First-principles data

Calculations on the reaction Sc(Me-amd)3(g) + 1/3 Si3H8(g) → ScSi(s) + 3 C2H4(g) + 6 HCN(g) + 35/6 H2(g) (Me-amd: N,N'-dimethylacetamidinate) with rev-vdW-DF2 (remark: this method missed its lab check, putting depositions too far uphill) yield an electronic reaction energy ΔEr of 14.39 eV, a free energy of reaction, ΔGr, at 200 °C and a partial pressure of 1 bar for each gas of 3.63 eV, a free energy of reaction, ΔGr, at 300 °C and a partial pressure of 1 bar for each gas of 1.74 eV and a free energy of reaction, ΔGr, at 400 °C and a partial pressure of 1 bar for each gas of -0.14 eV. With harmonic transition-state theory on RPBE//rev-vdW-DF2, we obtain for SiH₂Cl₂(a) → SiHCl₂(a) + H(a) on Si-terminated NbSi₂(101̄2) predosed to a coverage of 5.2 I atoms/nm² (in-plane cell area 1.53 nm²) (remark: the layer rearranges into a higher form than its reference, and a lower one may exist; the barrier may be far too high, as the top wasn't joined to the reactant; no saddle, as the path falls straight to the products) a log10 of the reverse rate constant in s⁻¹ at 300 °C, per site at unit coverages of 5.3. Calculations on the first intermediate of Sn–O bond scission in Sn(OH)₂F-OSn(OH)₃ (SnO₂ cluster model) by aqueous HF₂⁻ (3 further explicit waters, etchant at 1 mol/L, a path on which the metal first binds the new group; at this point: with the bond whole and a new group other than water on the metal) with B3LYP-D4/C-PCM yield a Sn–O_LG distance (LG: leaving group) of 2.102 Å. Calculations on a nearest-neighbor N_O–N_O pair in rutile germanium(IV) oxide (charge 0, spin 1, about C2h symmetry, nucleus: Ge with 5 O at 1.86 to 1.92 Å and 1 N at 1.91 Å, 1.91 Å from the atom with the most spin, mean of 4 alike) with DFT-HSE06 (remark: the isotropic part lacks core polarization) yield an isotropic ⁷³Ge hyperfine constant of 9.69 MHz and a uniaxial part (A∥ − A_iso)/2 of the Ge-73 hyperfine tensor of 0.24 MHz. Calculations on P substituting for Si at the coincidence interface of B20 CoSi(001) with O-terminated α-quartz SiO2(0001) (substituting for Si 1.3 Å from the interface plane, one solute atom per 1.54 nm², matched at 8:7 surface cells, rotated by 0°, SiO2 strained by 2.9% and 1.8%) with DFT-r2SCAN (remark: not checked against measurements; an idealized interface, with no sites tried inside the SiO2; the partner has distorted; r2SCAN probably overstates its magnetism; the host has moments that may be an artifact; the interface was relaxed in a higher electronic state) yield a bulk-to-segregation-site energy difference for the solute, substitutional in bulk CoSi as reference (negative = exothermic segregation) of -0.66 eV. With harmonic transition-state theory on RPBE//rev-vdW-DF2, we obtain for the reaction Mo(C6H6)2* → Mo(cyclo[CCHCHCHCHCH])(C6H6)* + H* on Si-terminated tetragonal MoSi2(112) precovered with 3.6 N(CH3)2 per nm² (in-plane cell area 1.65 nm²) (remark: the surface itself rearranges; may be too fast, as any rise to the separated fragments isn't counted) a log10 of the reactive sticking probability at 300 °C, assuming no blocking by the layer of -35.2. Calculations on the point defect Pd_Ru in ruthenium monosilicide (space group Pm3̄m) with optB86b-vdW on r²SCAN geometries (remark: not checked against measurements; may not be converged with the cell's size) yield a heat of solution of palladium (references: bulk Pd and bulk Ru) of 1.41 eV. Calculations on (101̄0) cleavage with P replacing N atoms at the fracture plane in tantalum(III) nitride (space group P6̄m2) (WC-type, 1/4 P per primitive surface cell (2.95 per nm²), neutral, cleavage plane between layers spaced 1.70 Å, one side N-terminated, the other Ta-terminated) with DFT-r2SCAN (remark: r2SCAN probably overstates the clean faces' magnetism; the guest affects this cut only indirectly) yield a normal traction Tn at rigid opening δ = 0.25 Å of 48.3 GPa, a normal traction Tn at rigid opening δ = 0.45 Å of 59.2 GPa, a normal traction Tn at rigid opening δ = 0.51 Å of 59.6 GPa, a normal traction Tn at rigid opening δ = 0.65 Å of 57.2 GPa, a normal traction Tn at rigid opening δ = 0.9 Å of 44.3 GPa and a normal traction Tn at rigid opening δ = 1.4 Å of 15.9 GPa. With harmonic transition-state theory on r²SCAN+rVV10//rev-vdW-DF2, we obtain for the reaction Rh(hfac)(CO)* → Rh(hfac)* + CO* on Rh(100) (hfac: hexafluoroacetylacetonate) (remark: the same calculation in rev-vdW-DF2 missed its lab check on barriers; a bond is so stretched that an adsorbate may be little more than its pieces) a log10 of the reverse rate constant in s⁻¹ at 300 °C, per site at unit coverages of 11.2. Calculations on a nearest-neighbor P_C–Mg_Si pair in 4H-carborundum (space group P6₃mc) (4H polytype, charge +1, nearly C3v symmetry, local vibrational mode: the 2nd highest of 3, mostly of atoms other than the defect's Mg, in a phonon gap) with DFT-r2SCAN (remark: the ground state's spin is unsure) yield a fractional contribution to the mode kinetic energy from a C neighbour 2.48 Å away from the Mg of the defect of 0.46, a fractional contribution to the mode kinetic energy from a C neighbour 2.04 Å away from the Mg of the defect of 0.14, a fraction of the mode's kinetic energy on a nearby Si atom (larger contribution of 2 such atoms) of 0.06, a fractional contribution to the mode kinetic energy from a C neighbour 2.08 Å away from the Mg of the defect of 0.04, a fractional contribution to the mode kinetic energy from a C neighbour 2.10 Å away from the Mg of the defect of 0.03 and a fractional contribution of a nearby silicon atom to the kinetic energy of the mode (lesser of 2 such contributions) of 0.03. With DFT-r2SCAN, we obtain for Beᵢ diffusion in TiAlN₂ (space group I4₁/amd) (atomically ordered alloy) a Bader charge on Be at the saddle point of 1.63 e, a transition-state beryllium magnetic moment of 0 Bohr magnetons, a relaxation volume ΔV_rel at the transition state of 11.5 Å³, a minimum Be-N distance at the transition state of 1.59 Å and a minimum Be-Al distance at the transition state of 1.94 Å. With PBE0-D3(BJ) on r²SCAN+rVV10 geometries, we obtain for one Ar atom in amorphous GeSe (at one cell's bottleneck, in a ring of 7 Ge and 6 Se atoms, centred 2.15 Å from the nearest atom of the undisturbed glass, closest contact Ar to Ge 2.80 Å) (remark: not checked against measurements; a learned potential made the glass; bonds of the glass change) an activation energy for permeation, from the gas phase to the top of the easiest path through the glass of 2.57 eV and a diffusion barrier (highest point on the lowest-barrier path through the glass, relative to the lowest-energy site) of 2.30 eV.